Computed values

At the r2SCAN level, Y3Bi5O12 (space group I-43m) shows a maximum longitudinal piezoelectric stress coefficient of 0.27 C/m2, a maximum d33 over all directions of 3.7 pC/N, a largest shear piezoelectric strain coefficient of 6.3 pC/N, a magnitude of the hydrostatic piezoelectric strain constant of 0.0 pC/N, a longitudinal piezoelectric g constant maximised over direction of 22.5 mV m/N and a max. coupling kt² of 0.4 %.

According to r2SCAN, rock-salt magnesium sulfide has an electron–LO-phonon coupling constant αe of 1.34, an electron polaron binding energy of 69 meV, an electron polaron effective mass of 0.46 mₑ, a hole polaron coupling constant (Froehlich alpha) of 2.37, an Eb (hole polaron) of 124 meV and a polaronic hole mass of 1.9 mₑ.

According to r2SCAN, Ni5Al3 (space group Cmmm, No. 65) (at 600 K) (remark: metallic, and in good metals electrons carry most of the heat; by r2SCAN, their part is 59 W/(m K) at 300 K; the lattice part leaves out scattering by electrons, so may be too high) has a κL along a of 6.2 W m-1 K-1, a lattice thermal conductivity κl in the b direction of 6.3 W m-1 K-1 and a lattice thermal conductivity along the c axis of 5.3 W m-1 K-1.

At the r2SCAN+U level, Sr3FeScO6 (space group R-3c, No. 167) (at 600 K) shows an upper cut-off frequency enclosing 50% of the integrated spectral thermal conductivity κ(ω) for 100 nm grains of 94 cm⁻¹ and an upper cut-off frequency enclosing 90% of the integrated spectral thermal conductivity κ(ω) for 100 nm grains of 336 cm⁻¹.

According to r2SCAN, TiV2O7 (space group Pa-3, No. 205) has a ΔEf of -2.8 eV/atom.

At the r2SCAN+rVV10 level, Be2(BO3)(OH)·H2O (space group P1, No. 1) (at 300 K) shows a lattice thermal conductivity κL of an individual 100 nm crystallite along the a axis of 9.6 W m-1 K-1, a single-grain lattice thermal conductivity κl (b axis, 100 nm grain) of 8.5 W m-1 K-1 and an intragranular κ_lat along the c axis (grain size 100 nm) of 4.3 W m-1 K-1.

According to r2SCAN+rVV10, KNdS2 (space group R-3m, No. 166) (at 600 K) has a κL along a of 2.5 W m-1 K-1, a lattice thermal conductivity κl in the b direction of 2.5 W m-1 K-1 and a lattice thermal conductivity along the c axis of 1.2 W m-1 K-1.

According to r2SCAN, gallium fluoride (space group R-3c, No. 167) (at 600 K) has an upper cut-off frequency enclosing 50% of the integrated spectral thermal conductivity κ(ω) for 100 nm grains of 93 cm⁻¹ and an upper cut-off frequency enclosing 90% of the integrated spectral thermal conductivity κ(ω) for 100 nm grains of 314 cm⁻¹.